Calculated properties

We ran r²SCAN+rVV10 on Li3PO4 (Cmcm) (no spin) and found that its calculated energy band gap is 6.53 eV. In the lab, Li3PO4 (γ, Pnma) shows a band gap of 8.0 eV (single crystal).
We ran HSE06 hybrid DFT on RbBiO2 (C2/c) and found that its calculated energy band gap is 2.96 eV.
We ran HSE06 hybrid DFT on TaMg₆O₈ (#67) and found that its calculated energy band gap is 1.50 eV.
We ran HSE06 hybrid DFT on Dy9H11S8 (R-3m) (remark: 4f levels left out) and found that its calculated energy band gap is 2.71 eV.
We ran HSE06+D3 on SbOF₂ (#2) and found that its calculated energy band gap is 2.55 eV.
When Fe₄ZrMg (#216) is calculated with r2SCAN meta-GGA, the calculated energy band gap is 0.00 eV.
We ran HSE06 hybrid DFT on β-K2SO4-type ZnRb₂Br₄ and found that its calculated energy band gap is 4.95 eV.
We ran HSE06 hybrid DFT on MgSb2Se2S2 (P63mc) and found that its calculated energy band gap is 0.89 eV.